Computed values

crystal & space group & system & functional & remark & result \\
\hline
Nb3Al & Pm-3n & free-standing 0.98 nm thick (100) film, 7 atomic layers, both faces Al/Nb-terminated, 300 K, current along the less conductive in-plane <100> axis & r2SCAN & not checked against measurements; magnetic here, unlike the bulk, perhaps spuriously; functionals differ widely on its moments & ballistic-limit G/W 5.03 G₀/nm; area-normalized ballistic conductance 0.399 ×10¹⁵ S/m²; ballistic conductance per area normalized to the bulk value 0.414; CRTA conductivity divided by the bulk value at identical τ 0.283; majority-spin ballistic conductance fraction G$_{maj}$/(G$_{maj}$ + G$_{min}$) 54 % \\
diplatinum silicide & I4/mmm & suspended (101)-oriented film, 1.65 nm in thickness,, 15-atomic-layer slab, both surfaces Pt-terminated, unrelaxed spacing of 0.82 Å to the subsurface Si layer, T = 300 K, transport along [010] & PBEsol on rescaled r2SCAN geometries & not checked against measurements & ballistic-limit G/W 9.86 G₀/nm; area-normalized ballistic conductance 0.466 ×10¹⁵ S/m²; ballistic conductance per area normalized to the bulk value 0.933; CRTA conductivity divided by the bulk value at identical τ 0.719 \\
osmium monosilicide & Pm$\bar{3}$m & suspended (110)-oriented film, 2.29 nm in thickness,, 11 atomic layers thick, [001] transport direction, T = 300 K & PBEsol on rescaled r2SCAN geometries & not checked against measurements & width-normalised ballistic conductance for a chemical potential shift of -0.2 eV 20.1 G₀/nm; width-normalised ballistic conductance for a chemical potential shift of -0.1 eV 18.7 G₀/nm; width-normalised ballistic conductance for a chemical potential shift of +0.1 eV 16.2 G₀/nm; width-normalised ballistic conductance for a chemical potential shift of +0.2 eV 16.7 G₀/nm \\
molybdenum phosphide & P$\bar{6}$m2 & suspended (11$\bar{2}$0)-oriented film, 1.13 nm in thickness,, 7 atomic planes, ordered array of 5.6 O adatoms per nm² on the upper surface, at 300 K, current flow in the [1$\bar{1}$00] direction & r2SCAN & not checked against measurements; magnetic here, unlike the bulk, perhaps spuriously; functionals differ widely on its moments & ballistic-limit G/W 4.08 G₀/nm; area-normalized ballistic conductance 0.279 ×10¹⁵ S/m²; ballistic conductance per area normalized to the bulk value 0.471; CRTA conductivity divided by the bulk value at identical τ 0.250; majority-spin ballistic conductance fraction G$_{maj}$/(G$_{maj}$ + G$_{min}$) 51 %; fraction of the adsorbate-free film's ballistic conductance along the same lattice direction 0.938 \\
tantalum phosphide & I4$_1$md & suspended (001)-oriented film, 0.57 nm in thickness,, 4-atomic-layer asymmetric slab, ordered N adsorption on the Ta-terminated top side at 9 × 10¹⁴ atoms/cm², 300 K, conduction along the low-conductance in-plane <100> axis & r2SCAN & not checked against measurements & ballistic-limit G/W 4.98 G₀/nm; area-normalized ballistic conductance 0.677 ×10¹⁵ S/m²; ballistic conductance per area normalized to the bulk value 13.3; CRTA conductivity divided by the bulk value at identical τ 7.87 \\
ditantalum silicide & I4/mcm & suspended (101)-oriented film, 0.39 nm in thickness,, 6-atomic-layer slab, both surfaces Ta-terminated, unrelaxed spacing of 0.34 Å to the subsurface Si layer, T = 300 K, transport along [1$\bar{1}$$\bar{1}$] & RPBE on rescaled r2SCAN geometries & not checked against measurements & ballistic-limit G/W 2.47 G₀/nm; area-normalized ballistic conductance 0.484 ×10¹⁵ S/m²; ballistic conductance per area normalized to the bulk value 1.09; CRTA conductivity divided by the bulk value at identical τ 0.764 \\
OsAl & Pm$\bar{3}$m & suspended (110)-oriented film, 0.21 nm in thickness,, 1 atom thick, at 300 K, current in the [001] direction & PBEsol on rescaled r2SCAN geometries & not checked against measurements; the relaxation wasn't fully converged & ballistic-limit G/W 4.55 G₀/nm; area-normalized ballistic conductance 1.66 ×10¹⁵ S/m²; ballistic conductance per area normalized to the bulk value 1.32; CRTA conductivity divided by the bulk value at identical τ 0.813; majority-spin ballistic conductance fraction G$_{maj}$/(G$_{maj}$ + G$_{min}$) 40 % \\
Ni2Al3 & P-3m1 & free-standing 0.42 nm thick (10-10) film, 4 atomic layers, both faces Al-terminated, 300 K, current along [1-210] & RPBE on rescaled r2SCAN geometries & not checked against measurements; very sensitive to the Fermi level & width-normalised ballistic conductance for a chemical potential shift of -0.2 eV 1.99 G₀/nm; width-normalised ballistic conductance for a chemical potential shift of -0.1 eV 1.03 G₀/nm; width-normalised ballistic conductance for a chemical potential shift of +0.1 eV 4.59 G₀/nm; width-normalised ballistic conductance for a chemical potential shift of +0.2 eV 4.83 G₀/nm \\
Pt$_2$Al$_3$ & P$\bar{3}$m1 & suspended (10$\bar{1}$0)-oriented film, 1.17 nm in thickness,, 10 atomic planes, both outermost planes Al, [0001] transport at 300 K & r2SCAN & not checked against measurements & width-normalised ballistic conductance for a chemical potential shift of -0.2 eV 3.04 G₀/nm; width-normalised ballistic conductance for a chemical potential shift of -0.1 eV 3.16 G₀/nm; width-normalised ballistic conductance for a chemical potential shift of +0.1 eV 3.49 G₀/nm; width-normalised ballistic conductance for a chemical potential shift of +0.2 eV 3.50 G₀/nm \\
platinum dialuminide & Fm$\bar{3}$m & suspended (100)-oriented film, 1.08 nm in thickness,, 7 atomic planes, both outermost planes Al, [011] transport at 300 K & PBEsol + non-self-consistent spin-orbit coupling on rescaled r2SCAN geometries & not checked against measurements & width-normalised ballistic conductance for a chemical potential shift of -0.2 eV 8.36 G₀/nm; width-normalised ballistic conductance for a chemical potential shift of -0.1 eV 9.03 G₀/nm; width-normalised ballistic conductance for a chemical potential shift of +0.1 eV 7.96 G₀/nm; width-normalised ballistic conductance for a chemical potential shift of +0.2 eV 8.53 G₀/nm \\
nickel & Fm$\bar{3}$m & suspended (100)-oriented film, 1.73 nm in thickness,, 10 atomic layers thick, [011] transport direction, T = 300 K & r2SCAN on rescaled PBEsol geometries & not checked against measurements; a lower magnetic state may have been missed & ballistic-limit G/W 35.1 G₀/nm; area-normalized ballistic conductance 1.56 ×10¹⁵ S/m²; ballistic conductance per area normalized to the bulk value 0.920; CRTA conductivity divided by the bulk value at identical τ 0.874; majority-spin ballistic conductance fraction G$_{maj}$/(G$_{maj}$ + G$_{min}$) 35 % \\
RhAl & Pm-3m & free-standing 0.43 nm thick (111) film, 5 atomic layers, both faces Al-terminated, 300 K, current along [10-1] & r2SCAN & not checked against measurements & width-normalised ballistic conductance for a chemical potential shift of -0.2 eV 6.14 G₀/nm; width-normalised ballistic conductance for a chemical potential shift of -0.1 eV 4.42 G₀/nm; width-normalised ballistic conductance for a chemical potential shift of +0.1 eV 3.92 G₀/nm; width-normalised ballistic conductance for a chemical potential shift of +0.2 eV 3.17 G₀/nm \\
tantalum disilicide & P6$_2$22 & suspended (0001)-oriented film, 1.09 nm in thickness,, 5 atomic layers thick, [11$\bar{2}$0] transport direction, T = 300 K & PBEsol + non-self-consistent spin-orbit coupling on rescaled r2SCAN geometries & not checked against measurements & ballistic-limit G/W 8.60 G₀/nm; area-normalized ballistic conductance 0.611 ×10¹⁵ S/m²; ballistic conductance per area normalized to the bulk value 1.64; CRTA conductivity divided by the bulk value at identical τ 1.28 \\
tantalum nitride & Fm$\bar{3}$m & suspended (111)-oriented film, 1.14 nm in thickness,, 9 atomic planes, both outermost planes Ta, [10$\bar{1}$] transport at 300 K & r2SCAN & not checked against measurements & width-normalised ballistic conductance for a chemical potential shift of -0.2 eV 12.6 G₀/nm; width-normalised ballistic conductance for a chemical potential shift of -0.1 eV 14.1 G₀/nm; width-normalised ballistic conductance for a chemical potential shift of +0.1 eV 14.3 G₀/nm; width-normalised ballistic conductance for a chemical potential shift of +0.2 eV 14.8 G₀/nm \\
TiSi2 & Fddd & free-standing 1.24 nm thick (010) film, with a the shortest axis and c the longest, 18 atomic layers, both faces Si-terminated and cut 0.72 Å above the next Ti layer, with 4.9 N atoms/nm² adsorbed in an ordered layer on the top face, 300 K, current along [10-1] & PBEsol on rescaled r2SCAN geometries & not checked against measurements; partly reconstructed from the ideal cut & ballistic-limit G/W 5.58 G₀/nm; area-normalized ballistic conductance 0.351 ×10¹⁵ S/m²; ballistic conductance per area normalized to the bulk value 0.600; CRTA conductivity divided by the bulk value at identical τ 0.422; fraction of the adsorbate-free film's ballistic conductance along the same lattice direction 0.762 \\
gold & Fm$\bar{3}$m & suspended (111)-oriented film, 0.71 nm in thickness,, 3 atomic planes, ordered array of 6.8 H adatoms per nm² on the upper surface, at 300 K, current flow in the [10$\bar{1}$] direction & RPBE on rescaled r2SCAN geometries & not checked against measurements & ballistic-limit G/W 5.93 G₀/nm; area-normalized ballistic conductance 0.632 ×10¹⁵ S/m²; ballistic conductance per area normalized to the bulk value 0.724; CRTA conductivity divided by the bulk value at identical τ 0.569; fraction of the adsorbate-free film's ballistic conductance along the same lattice direction 0.679 \\
tungsten carbide & P$\bar{6}$m2 & suspended (0001)-oriented film, 1.28 nm in thickness,, conduction along [1$\bar{1}$00] at 300 K, ordered array of 6.8 hydrogen adatoms per nm² on the upper face of 9 atomic layers ending in tungsten on both sides & RPBE on rescaled r2SCAN geometries & not checked against measurements & width-normalised ballistic conductance for a chemical potential shift of -0.2 eV 6.61 G₀/nm; width-normalised ballistic conductance for a chemical potential shift of -0.1 eV 6.59 G₀/nm; width-normalised ballistic conductance for a chemical potential shift of +0.1 eV 6.81 G₀/nm; width-normalised ballistic conductance for a chemical potential shift of +0.2 eV 6.88 G₀/nm \\
Os$_2$Al$_3$ & I4/mmm & suspended (110)-oriented film, 0.66 nm in thickness,, 3 atomic layers thick, [1$\bar{1}$$\bar{1}$] transport direction, T = 300 K & PBEsol + non-self-consistent spin-orbit coupling on rescaled r2SCAN geometries & not checked against measurements & ballistic-limit G/W 4.37 G₀/nm; area-normalized ballistic conductance 0.514 ×10¹⁵ S/m²; ballistic conductance per area normalized to the bulk value 1.78; CRTA conductivity divided by the bulk value at identical τ 1.22 \\
titanium & P6$_3$/mmc & suspended (0001)-oriented film, 1.16 nm in thickness,, 5 atomic layers thick, [1$\bar{1}$00] transport direction, T = 300 K & RPBE on rescaled r2SCAN geometries & not checked against measurements; functionals differ widely on its moments & ballistic-limit G/W 8.42 G₀/nm; area-normalized ballistic conductance 0.557 ×10¹⁵ S/m²; ballistic conductance per area normalized to the bulk value 0.926; CRTA conductivity divided by the bulk value at identical τ 0.748; fraction of the ballistic conductance carried by the more conductive spin channel 50 % \\
tantalum arsenide & I4$_1$md & suspended (001)-oriented film, 1.17 nm in thickness,, 8 atomic layers thick, inequivalent surfaces, Ta-terminated top covered by an ordered fluorine overlayer at 8.4 atoms nm⁻², T = 300 K, current ∥ the more conductive in-plane ⟨100⟩ axis & r2SCAN & not checked against measurements & width-normalised ballistic conductance for a chemical potential shift of -0.2 eV 7.03 G₀/nm; width-normalised ballistic conductance for a chemical potential shift of -0.1 eV 6.53 G₀/nm; width-normalised ballistic conductance for a chemical potential shift of +0.1 eV 5.03 G₀/nm; width-normalised ballistic conductance for a chemical potential shift of +0.2 eV 4.09 G₀/nm \\
Cu$_2$Al$_3$ & P$\bar{3}$m1 & suspended (10$\bar{1}$0)-oriented film, 1.84 nm in thickness,, 16 atomic planes, both outermost planes Al, [1$\bar{2}$10] transport at 300 K & RPBE on rescaled r2SCAN geometries & not checked against measurements & ballistic-limit G/W 14.4 G₀/nm; area-normalized ballistic conductance 0.594 ×10¹⁵ S/m²; ballistic conductance per area normalized to the bulk value 0.976; CRTA conductivity divided by the bulk value at identical τ 0.800 \\
ZrSi2 & Cmcm & free-standing 0.99 nm thick (010) film, 6 atomic layers, both faces Si-terminated and cut 2.14 Å above the next Zr layer, 300 K, current along [100] & PBEsol + non-self-consistent spin-orbit coupling on rescaled r2SCAN geometries & not checked against measurements & ballistic-limit G/W 11.1 G₀/nm; area-normalized ballistic conductance 0.874 ×10¹⁵ S/m²; ballistic conductance per area normalized to the bulk value 2.57; CRTA conductivity divided by the bulk value at identical τ 1.51 \\
tungsten & Im$\bar{3}$m & suspended (110)-oriented film, 1.12 nm in thickness,, 5 atomic planes, ordered array of 7 H adatoms per nm² on the upper surface, at 300 K, current flow in the [001] direction & r2SCAN & not checked against measurements & width-normalised ballistic conductance for a chemical potential shift of -0.2 eV 13.0 G₀/nm; width-normalised ballistic conductance for a chemical potential shift of -0.1 eV 14.1 G₀/nm; width-normalised ballistic conductance for a chemical potential shift of +0.1 eV 15.2 G₀/nm; width-normalised ballistic conductance for a chemical potential shift of +0.2 eV 16.3 G₀/nm \\
zirconium trialuminide & I4/mmm & suspended (101)-oriented film, 2 nm in thickness,, D0₂₃, 41 atomic layers, symmetric Al termination, cleaved 0.49 Å above the next Al plane, 300 K, transport along [010] & r2SCAN & not checked against measurements & width-normalised ballistic conductance for a chemical potential shift of -0.2 eV 9.19 G₀/nm; width-normalised ballistic conductance for a chemical potential shift of -0.1 eV 10.1 G₀/nm; width-normalised ballistic conductance for a chemical potential shift of +0.1 eV 8.74 G₀/nm; width-normalised ballistic conductance for a chemical potential shift of +0.2 eV 8.00 G₀/nm \\